Calculated properties

## Ca2Mn2AsCl5 in R-3m
r²SCAN+U+rVV10 results
atomic volume: 25 Å^3/atom

## CCl8Zr in P-1
r²SCAN results
atomic volume: 30 Å^3/atom

## CuK4O4 in P-1
r²SCAN results
E_form: -1.1 eV atom⁻¹

## AgF7Tc in P-1
r²SCAN+rVV10 results
maximum on-site magnetic moment: 1.04 μB
Js: 0.28 T

## Ni3O6U in C2/m
r²SCAN+rVV10 results
total magnetic moment per atom: 0.0 μB/atom

## H5PS in P4/nmm
HSE results
calculated band-gap energy: 4.0 eV

## GaO3V in R3c
GGA-PBE results
calculated band-gap energy: 0.0 eV

## (C2H8N)2(Br2)Br2 in C2/m
vdW-DF2 results
density: 2.03 g/cm³

## AsKSr in P4/nmm
r²SCAN+rVV10 results
total magnetic moment per atom: 0.0 μB/atom

## HfO5TeZr2 in Pmmn
r²SCAN results
density: 7.42 g/cm³
decomposition energy (negative if stable): 56 meV/atom
atomisation energy per atom: 7.06 eV atom⁻¹

## Fe4Ga6GdV2 in Immm
r²SCAN results
E_form: -0.3 eV atom⁻¹

## Fe2PRh in I-4, double counting: fixed, kelvin: 600
PBEsol+DMFT at 600 K with a fixed double counting, paramagnetic results
DMFT spectral gap in the paramagnetic state: 0.0 eV
largest screened local moment along one axis from paramagnetic DMFT: 1.9 μB
largest unscreened (instantaneous) local moment along one axis within DMFT: 2.43 μB

## Fe3O12Sr4Zr in Im-3
GGA-PBE results
E_form: -2.3 eV atom⁻¹

## Na2PtH3 in P4/mmm
HSE results
calculated band-gap energy: 1.6 eV

## NbO5V in Pmn21
r²SCAN results
E_form: -2.6 eV atom⁻¹

## samarium orthoarsenate (SmAsO4) in I41/amd
r²SCAN results
remark: 4f moments left out
total magnetic moment per atom: 0.0 μB/atom

## Cr2La3N6 in I4/mmm
r²SCAN results
atomic volume: 13 Å^3/atom

## FeMoO7V in R3
PBE+U results
total magnetic moment per atom: 0.0 μB/atom

## Ac3K2Se6Tl in C2/m
G0W0 with the Bethe-Salpeter equation (from r²SCAN) results
energy of the lowest-lying direct excitonic state at the G₀W₀+BSE level: 3.57 eV
calculated exciton binding energy included in the optical gap: 0.26 eV

## Bi2PbRb2Sr4 in I4/mmm
HSE results
calculated band-gap energy: 0.7 eV

## ClEuF6P in P4/nmm
r²SCAN+U, with Eu²⁺ and U = 5 eV results
r2SCAN+U bandgap with 4f electrons treated as valence: 4.49 eV

## Li2MgTi3O8 in R3m
r²SCAN results
total magnetic moment per atom: 0.0 μB/atom

## BBrO3Pb2 in P321
r²SCAN+rVV10 results
atomic volume: 20 Å^3/atom

## AgPa(BO3)2 in R-3
DD-r²SCANH with spin-orbit coupling results
calculated band-gap energy: 5.2 eV